With PET-OMat-S (machine-learned potential), we obtain for C1 Sn1 Y1 Zr1 (space group P-3m1) a K_0 of 93 GPa.